- beta-Ga2O3 (C2/m), Be on Ga's site, on the Ga site with 4 O neighbours at a mean 1.84 Å, net spin 2 μB at charge +1 and 1 μB at charge 0: DD-r2SCAN (remark: the same atoms are lower as another defect; such values missed their lab check) lattice relaxation energy in charge state +1, starting from the relaxed structure of charge state 0 1.33 eV, S$_{HR}$ in charge state +1, from the geometry of charge state 0 33, ħω_eff, charge state q = +1, along the +1/0 configuration coordinate 35 meV, lattice relaxation energy in charge state 0, starting from the relaxed structure of charge state +1 1.52 eV, S$_{HR}$ in charge state 0, from the geometry of charge state +1 35, ħω_eff, charge state q = 0, along the +1/0 configuration coordinate 39 meV
- cubic AlSb (F$\bar{4}$3m, cubic), substitutional Si on the Al site at the Al-core 30° Shockley partial, Burgers vector 1/6⟨112⟩, line along ⟨110⟩, glide plane (111), core structure: glide set, with its core atoms paired along the line, one defect per 17.5 Å of line: r2SCAN meta-GGA d$_{NN}$(Si) at the dislocation core, q = +1 2.58 angstrom, Löwdin atomic charge of Si at the dislocation core (defect charge state +1) -0.03 e, separation between the most favourable binding site and the centre of the dislocation core in charge state +1 0.6 angstrom, excess Voronoi volume of its most stable site in the clean dislocation core, for charge state +1 -2.9 %
- reaction GeH$_2$(GeH$_3$)-GeH$_3$ + OH⁻ (Ge-Ge cleavage, aqueous, Ge cluster model), no added explicit waters, c(etchant) = 1 mol dm⁻³, via an associative pathway: DLPNO-CCSD(T)/CBS//B3LYP-D4 plus ωB97M-V/SMD solvation (remark: this method missed its lab check; with so few waters the separated reactants lie too high, so the etchant seems too reactive) ΔG of the product complex vs. separated reactants (25 °C) 28.8 kJ mol⁻¹
- wurtzite ZnO with Ca on 25% of the cation sites, (0001) film at +2% biaxial strain, one quasi-random Zn36Ca12O48 cell: HSE06 on r2SCAN+rVV10 geometries (remark: this method missed its lab check) theoretical bandgap (counting any defect levels) 3.1 eV
- HCl adsorbed on silicon-terminated PtSi(011) (lattice axes b < a < c) with a precoverage of 7.6 Pt per nm², slab area 1.58 × 10⁻¹⁴ cm² per cell: RPBE//rev-vdW-DF2 (remark: the same calculation in rev-vdW-DF2 missed its lab check on clean surfaces; an adsorbed state may be short-lived; the layer has a lower arrangement that the search missed) adsorption energy E$_{ads}$ (negative = bound) 0.13 eV
- indium zinc oxide (amorphous, 1 In per 3 Zn), O atom (bonded to 5 Zn; 3.42 Å from the defect) at an O vacancy holding one H (charge +1; as H on metal; the missing O was bonded to 1 In and 3 Zn; nearest metals Zn at 1.8 Å, Zn at 2.0 Å, In at 2.4 Å, Zn at 2.5 Å and Zn at 3.0 Å): r2SCAN meta-GGA (remark: not checked against measurements; a learned potential made the glass; without the cell's charged background, about 0.2 eV higher per unit of positive charge; with the core hole its sign may differ) ΔE$_B$(O 1s, initial state) with respect to the pristine-film O average 0.01 eV, change in the atom's initial-state O 1s binding energy on introducing the defect 0.06 eV
- amorphous HfO$_2$ surface with F at an areal density of 6.7 atoms/nm², surface Hf atom (bonded to 5 F and 2 O; 1.7 Å below the adsorbate-free surface's top heavy atom) beside reacted XeF2 (split into Xe (with no bond to the surface) and 2 × F (on Hf)), adsorbate coverage of 0.84 per nm²: PBEsol ΔSCF on r2SCAN+rVV10 geometries (remark: its lab check passed, but had no case like this; one small patch, and a learned potential made the glass; the surface is metastable, as it has a lower form; other products may be lower; less sure for a transition metal in a compound) Hf 4f7/2 binding energy shift relative to the substrate peak 1.98 eV
- cubic GaAs (F$\bar{4}$3m, cubic), Si_Ga at the Ga core of the vacancy-type Frank partial dislocation, partial with b = 1/3⟨111⟩ bounding a (111) stacking fault, ξ ∥ ⟨110⟩, lowest-energy core of those found, 1 defect per 16.0 Å of line length: r2SCAN meta-GGA shortest interatomic distance from Si in the bulk crystal (charge state +1) 2.40 angstrom, q_Löwdin(Si), bulk, defect charge +1 0.38 e
- HfF$_4$(100) facet, reaction Hf* + 4 F* + 2 Htfac(g) → Hf vacancy + HfF2(tfac)2(g) + 2 HF(g) (tfac = trifluoroacetylacetonate) at a top Hf atom (originally bonded to 6 F), periodic surface cell, 1.52 nm² in area: rev-vdW-DF2//r2SCAN+rVV10 (remark: r2SCAN+rVV10 missed its lab check on which materials etch) overall reaction energy, normalised to the number of atoms removed 2.38 eV
- bare Si0.5Ge0.5(100), with buckled dimers (p(2×2)), etch step (*Ge)(*Si)(*SiI)GeI → (*Ge)(*Si)GeI2 + *Si (I moving from its neighbour; once the site has reacted with 1 I2), 1.22 nm² cell: HSE06-D3(BJ)//r2SCAN+rVV10 (remark: r2SCAN+rVV10 missed its lab check on barriers; a higher saddle may lie on the way; one random arrangement of the alloy; other bonds change too; the product isn't quite the equation's; the saddle covers only a later part of the step; the saddle covers only part of the step) activation energy of the reverse reaction 0.10 eV
- indium zinc oxide (amorphous, 1 In per 2 Zn), In atom (bonded to 5 O; 3.93 Å from the defect) at an O vacancy (charge 0; the missing O was bonded to 2 In and 2 Zn; nearest metals In at 1.5 Å, Zn at 1.9 Å, Zn at 2.4 Å, In at 2.5 Å and Zn at 2.9 Å): r2SCAN meta-GGA (remark: not checked against measurements; a learned potential made the glass; includes a lasting rearrangement of the glass; with the core hole its sign may differ) ΔE$_B$(In 1s, initial state) with respect to the pristine-film In average -0.08 eV, change in the atom's initial-state In 1s binding energy on introducing the defect -0.14 eV
- bare (0001) surface of α-Al$_2$O$_3$, Si atom (bonded to 3 H, and to O of the surface) of intact adsorbed SiH3Cl, adsorbate coverage of 0.73 per nm²: r2SCAN ΔSCF on r2SCAN+rVV10 geometries (remark: not checked against measurements; partly dissociated, with a bond stretched by over 18%; at best metastable, as a reacted form is lower; a bond of the surface opens) Si 2p3/2 binding energy shift relative to Si bonded to 3 H and Cl in gas-phase SiH$_3$Cl -0.53 eV, initial-state Si 2p3/2 CLS vs. Si bonded to 3 H and Cl in gas-phase SiH$_3$Cl 0.71 eV, final-state effect on the silicon 2p3/2 binding-energy shift relative to silicon bonded to 3 H and Cl in gas-phase SiH$_3$Cl -1.24 eV